Simulation summary

| Crystal | Symmetry | Functional | Hole effective mass in the heaviest direction [m_0] | Vertical energy spacing from the valence band edge to the next band below [eV] | avg. intralayer electron eff. mass [m_0] |
|---|---|---|---|---|---|
| monoclinic NbOI2 (niobium oxide diiodide) | C2 | r²SCAN+rVV10 | 30.077 | 0.22 | 0.59 |